First-principles data

ωB97M-V//ωB97X-D3(BJ) predicts that the splitting of a free, rearranged MnO₃Cl⁺ ion into neutral MnO₃ and a singly charged chlorine cation (remark: not checked against measurements; unsure, as CCSD(T) disagrees; the double hybrid and the other functionals disagree; spin-contaminated) has a reaction energy for dissociation at 0 K of 4.65 eV.